Computed values

r2SCAN+U gives Ac2AgNiO6 (actinium silver nickel oxide) (P21/c) an average volume per atom of 13 A^3/atom.

r2SCAN+U gives Ac2MnFeO6 (actinium manganese iron oxide) (Cmmm) an average volume per atom of 13 A^3/atom.